MgZn5O6 (Cm) (+0.8% isotropic strain within the (001) plane) was studied in PBE, where its mean atomic volume equals 12.5 A^3/atom.
Within PBE, MgGa2N2 (R-3m) is found to have a mean atomic volume of 12.0 A^3/atom.